First-principles data

Compound & Space group & System & Functional & Y-site substitutional solution enthalpy of Ag [eV] & ΔH_sol(Ag on Y site) at saturation [eV] & Volume change per Ag atom substituting for Y [Å³] \\
\hline
orthorhombic N4Ta2Y & Cmcm, No. 63 & isolated Ag impurity & GGA-PBEsol & 2.65 & 2.65 & 0.7 \\